At the hybrid DFT (HSE06) level, FeB in P-6m2 (+1.5% uniaxial strain along [1-100], other dimensions held) shows a density of states within about 0.2 eV of the Fermi level of 0.279 states/eV per atom, a mean Fermi velocity of 5.606 10⁵ m/s, an energy relative to the unstrained cell of 2.986 meV/atom and a uniaxial stress, positive in tension of 7.998 GPa.

According to MS-B86bl, TaTiV5Pd in #71 has a density of states within about 0.2 eV of the Fermi level of 1.481 states/eV per atom.

According to rVV10+U, Ca2GdIr in #63 has a density of states within about 0.2 eV of the Fermi level of 0.588 states/eV per atom, a spin polarisation near the Fermi level of 12.38 % and a largest spin moment on one atom of 6.939 μB.

According to vdW-DF, ZrIr2Au in P4/mmm has a density of states within about 0.2 eV of the Fermi level of 0.766 states/eV per atom and a mean Fermi velocity of 3.413 10⁵ m/s.

According to BLYP, Nb3Pt4 in I4/mmm has a density of states within about 0.2 eV of the Fermi level of 0.659 states/eV per atom.

At the v2-sregTM level, BaAu4Sb2 in #166 shows a density of states within about 0.2 eV of the Fermi level of 0.242 states/eV per atom.

According to DFT (LDA), Ta2NbGa2 in #127 has a density of states within about 0.2 eV of the Fermi level of 0.353 states/eV per atom.

According to HSE03, UTi2 in #227 has a density of states within about 0.2 eV of the Fermi level of 1.344 states/eV per atom.

At the DFT (r2SCAN) level, Au3BiSe4 in I-42m shows a density of states within about 0.2 eV of the Fermi level of 0.606 states/eV per atom.

According to DFT (r2SCAN), FeB4 in Pnnm (+2% uniaxial strain along [010]) has a density of states within about 0.2 eV of the Fermi level of 0.324 states/eV per atom, an energy relative to the unstrained cell of 6.018 meV/atom and a uniaxial stress, positive in tension of 13.80 GPa.

At the TASK level, MoSe2 in #11 (remark: doubtful) shows a density of states within about 0.2 eV of the Fermi level of 0.125 states/eV per atom.

According to DFT (PBEsol), Y2CoPt3Si4 in #115 has a density of states within about 0.2 eV of the Fermi level of 0.485 states/eV per atom, a spin polarisation near the Fermi level of 11.90 %, a shear modulus (Hill average) of 59.54 GPa, a Young's modulus (Hill average) of 159.5 GPa, an elastic constant C11 of 236.6 GPa and an elastic constant C12 of 98.87 GPa.